First-principles data

GGA-PBEsol run on WNbVMoO10 (Pmm2) finished: mean nearest-neighbor distance dNN(Nb) = 1.825 angstrom